First-principles data

HSE06 hybrid DFT gives a neutral selenium vacancy (site 2 of 3) in Cd$_{5}$HgSe$_{3}$Te$_{3}$ (P3m1, no. 156) (cell size N$_{atoms}$ = 36) an average outward breathing displacement of the defect's nearest neighbours of -0.312 Å and a maximum host-atom displacement Δr$_{max}$ of 0.977 Å.
r2SCAN meta-GGA gives a neutral tin antisite on the gold site in Na$_{2}$AuSn$_{3}$ (P6$_{3}$/mmc, no. 194) (cell size N$_{atoms}$ = 24) an average outward breathing displacement of the defect's nearest neighbours of 0.121 Å and a maximum host-atom displacement Δr$_{max}$ of 0.188 Å.
r2SCAN meta-GGA gives a neutral calcium antisite on the indium site in Ca$_{5}$InGa$_{2}$ (Fmmm, no. 69) (cell size N$_{atoms}$ = 32) an average outward breathing displacement of the defect's nearest neighbours of 0.176 Å and a maximum host-atom displacement Δr$_{max}$ of 0.226 Å.
r2SCAN meta-GGA gives a neutral indium vacancy in Ni$_{8}$In$_{2}$Bi (P4/mmm, no. 123) (cell size N$_{atoms}$ = 44) an average outward breathing displacement of the defect's nearest neighbours of -0.144 Å and a maximum host-atom displacement Δr$_{max}$ of 0.207 Å.
r2SCAN meta-GGA gives a neutral F vacancy in TlTaF6 (R-3m) (24-atom cell) an average outward breathing displacement of the defect's nearest neighbours of 0.281 Å and a maximum host-atom displacement Δr$_{max}$ of 0.933 Å.
r2SCAN meta-GGA predicts that a neutral palladium vacancy in Ti$_{6}$PdIn (Pm$\bar{3}$, no. 200) (cell size N$_{atoms}$ = 32) has an average outward breathing displacement of the defect's nearest neighbours of 0.064 Å and a maximum host-atom displacement Δr$_{max}$ of 0.068 Å.
r2SCAN meta-GGA gives a neutral Ru vacancy (next to 2 Co, 4 Mo, 4 Rh and 2 Ru) in MoRuRhCo (Pm) (32-atom cell) an average outward breathing displacement of the defect's nearest neighbours of -0.035 Å and a maximum host-atom displacement Δr$_{max}$ of 0.082 Å.
r2SCAN meta-GGA predicts that a neutral aluminum vacancy in YSc$_{2}$AlN$_{4}$ (Cmmm, no. 65) (cell size N$_{atoms}$ = 32) has an average outward breathing displacement of the defect's nearest neighbours of 0.221 Å and a maximum host-atom displacement Δr$_{max}$ of 0.292 Å.